Simulation summary

According to r2SCAN shifted to the HSE06 gap, ZrO2 (zirconium dioxide) (No. 125) has an ordinary-ray index of refraction at a wavelength of 589 nm of 2.20 and a refractive index n in the crystallographic c direction at λ = 589 nm of 2.24. Experiment gives ZrO2 (phase not stated) a refractive index of 2.15 and a refractive index of 2.19 (average index).
According to r2SCAN shifted to the HSE06 gap+SOC, Sr3Sc2Bi4 (C2/m) has a refractive index at 589 nm in a direction 50° from the a axis of 3.27, a n(589 nm) at 16° from c of 3.75 and a refractive index along the b axis at 589 nm of 3.56.
At the r2SCAN+U shifted to the HSE06 gap level, huntite-type erbium iron borate (No. 155) shows an ordinary-ray index of refraction at a wavelength of 589 nm of 2.00 and a refractive index n in the crystallographic c direction at λ = 589 nm of 1.91.
At the r2SCAN+rVV10 shifted to the HSE06 gap level, Ba8AuP5 (I-4) shows an ordinary-ray index of refraction at a wavelength of 589 nm of 3.96 and a refractive index n in the crystallographic c direction at λ = 589 nm of 3.69.
At the r2SCAN+rVV10 shifted to the HSE06 gap level, CaBi2O4 (No. 166) shows an ordinary-ray index of refraction at a wavelength of 589 nm of 2.28 and a refractive index n in the crystallographic c direction at λ = 589 nm of 2.16.
According to r2SCAN+rVV10 shifted to the HSE06 gap, Y2TeS2 (P-3m1) has an ordinary-ray index of refraction at a wavelength of 589 nm of 2.84 and a refractive index n in the crystallographic c direction at λ = 589 nm of 2.78.
At the r2SCAN shifted to the HSE06 gap level, Sr2AlUS6 (No. 14) shows a refractive index at 589 nm in a direction 8° from the a axis of 2.64, a refractive index along the b axis at 589 nm of 2.64 and a refractive index at 589 nm approximately along c* of 2.65.
According to r2SCAN+rVV10 shifted to the HSE06 gap, C24H10Cr2F4O10P2 (No. 2) has a refractive index at 589 nm in a direction 47° from the a axis of 1.85, a refractive index at 589 nm in a direction 43° from the a axis of 1.98 and a n(589 nm) at 51° from c of 2.05.
According to r2SCAN+rVV10 shifted to the HSE06 gap, RbNa2AcCl6 (No. 146) has an ordinary-ray index of refraction at a wavelength of 589 nm of 1.66 and a refractive index n in the crystallographic c direction at λ = 589 nm of 1.65.
According to r2SCAN+rVV10 shifted to the HSE06 gap, BeBrF (No. 14) has a refractive index along the b axis at 589 nm of 1.57, a refractive index at 589 nm normal to the bc plane of 1.63 and a refractive index n in the crystallographic c direction at λ = 589 nm of 1.74.
At the r2SCAN shifted to the HSE06 gap level, Sr2CuWO6 (C2/m) shows a 589 nm index of refraction with vibration direction approximately normal to (100) of 2.03, a refractive index along the b axis at 589 nm of 2.18 and a n(589 nm) at 3° from c of 2.20.
According to r2SCAN+rVV10 shifted to the HSE06 gap, RbLi2AcBr6 (No. 148) has an ordinary-ray index of refraction at a wavelength of 589 nm of 1.73 and a refractive index n in the crystallographic c direction at λ = 589 nm of 1.70.
According to r2SCAN shifted to the HSE06 gap, LaAuOS (No. 67) has a refractive index at 589 nm for light polarized along a of 3.16, a refractive index along the b axis at 589 nm of 2.97 and a refractive index n in the crystallographic c direction at λ = 589 nm of 2.79.
At the r2SCAN+rVV10 shifted to the HSE06 gap level, Li2MgCdBi2 (P-4m2) shows an ordinary-ray index of refraction at a wavelength of 589 nm of 4.07 and a refractive index n in the crystallographic c direction at λ = 589 nm of 4.02.
At the r2SCAN+rVV10 shifted to the HSE06 gap level, C11H12Cl2N2OS (No. 2) shows a refractive index at 589 nm for light polarized at 43° to b of 1.75, a refractive index at 589 nm for light polarized at 54° to b of 1.77 and a n(589 nm) at 44° from c of 1.92.
According to r2SCAN shifted to the HSE06 gap, Rb2Cu(CO3)2 (No. 12) has a n(589 nm) at 3° from c of 1.53, a 589 nm index of refraction with vibration direction approximately normal to (100) of 1.60 and a refractive index along the b axis at 589 nm of 1.91.
At the r2SCAN shifted to the HSE06 gap level, PrNdNb2O8 (I-4) shows an ordinary-ray index of refraction at a wavelength of 589 nm of 2.12 and a refractive index n in the crystallographic c direction at λ = 589 nm of 2.05.
According to r2SCAN shifted to the HSE06 gap, Cr(Se2O5)(SeO4) (No. 9) has a refractive index along the b axis at 589 nm of 2.04, a n(589 nm) at 6° from c of 2.05 and a 589 nm index of refraction with vibration direction approximately normal to (100) of 2.38.
According to r2SCAN+rVV10 shifted to the HSE06 gap, LiSr2LaTe4 (No. 10) has a refractive index at 589 nm in a direction 49° from the a axis of 2.78, a refractive index along the b axis at 589 nm of 2.81 and a n(589 nm) at 30° from c of 2.87.
According to r2SCAN+rVV10 shifted to the HSE06 gap, Cs2Se5 (No. 12) has a 589 nm index of refraction with vibration direction approximately normal to (100) of 2.82, a refractive index along the b axis at 589 nm of 4.09 and a n(589 nm) at 7° from c of 4.19.
According to r2SCAN+U shifted to the HSE06 gap, Li5MoO5 (No. 12) has a refractive index at 589 nm in a direction 26° from the a axis of 1.99, a refractive index at 589 nm for light polarized at 22° to b of 2.18 and a n(589 nm) at 50° from c of 2.21.
At the r2SCAN+rVV10 shifted to the HSE06 gap level, C18H8Cl4O2 (No. 15) shows a refractive index at 589 nm in a direction 45° from the a axis of 1.67, a refractive index along the b axis at 589 nm of 1.91 and a n(589 nm) at 15° from c of 1.99.
At the r2SCAN shifted to the HSE06 gap level, Cs2TiO(P2O7) (No. 19) shows a refractive index at 589 nm for light polarized along a of 1.61, a refractive index along the b axis at 589 nm of 1.62 and a refractive index n in the crystallographic c direction at λ = 589 nm of 1.67.
According to r2SCAN+rVV10 shifted to the HSE06 gap, LiBaSbS3 (No. 55) has a refractive index at 589 nm for light polarized along a of 2.46, a refractive index along the b axis at 589 nm of 2.42 and a refractive index n in the crystallographic c direction at λ = 589 nm of 2.45.
At the r2SCAN shifted to the HSE06 gap level, Na2YbMoO4(PO4) (No. 73) shows a refractive index at 589 nm for light polarized along a of 1.63, a refractive index along the b axis at 589 nm of 1.68 and a refractive index n in the crystallographic c direction at λ = 589 nm of 1.65.
At the r2SCAN+rVV10 shifted to the HSE06 gap level, CsTbSnI6 (No. 149) shows an ordinary-ray index of refraction at a wavelength of 589 nm of 2.23 and a refractive index n in the crystallographic c direction at λ = 589 nm of 2.13.
According to r2SCAN shifted to the HSE06 gap+SOC, Rb2CeU3O12 (R-3m) has an ordinary-ray index of refraction at a wavelength of 589 nm of 2.03 and a refractive index n in the crystallographic c direction at λ = 589 nm of 2.05.
According to r2SCAN+rVV10 shifted to the HSE06 gap, Na4PbGe2Se6 (C2) has a refractive index at 589 nm approximately along c* of 2.73, a refractive index along the b axis at 589 nm of 2.79 and a refractive index at 589 nm in a direction 4° from the a axis of 2.79.
According to r2SCAN shifted to the HSE06 gap+SOC, BaBiO2I (No. 63) has a refractive index at 589 nm for light polarized along a of 2.20, a refractive index along the b axis at 589 nm of 2.11 and a refractive index n in the crystallographic c direction at λ = 589 nm of 2.25.
According to r2SCAN shifted to the HSE06 gap, Sr2B5O9(OH)·H2O (No. 1) has a n(589 nm) at 45° from c of 1.60, a n(589 nm) at 46° from c of 1.61 and a refractive index at 589 nm for light polarized at 4° to b of 1.63.
At the r2SCAN shifted to the HSE06 gap level, Ra3Sc4O9 (No. 166) shows an ordinary-ray index of refraction at a wavelength of 589 nm of 2.04 and a refractive index n in the crystallographic c direction at λ = 589 nm of 2.12.
At the r2SCAN shifted to the HSE06 gap level, Cs3Sn2(SO4)2Cl3 (No. 12) shows a refractive index at 589 nm in a direction 21° from the a axis of 1.73, a n(589 nm) at 28° from c of 1.77 and a refractive index along the b axis at 589 nm of 1.78.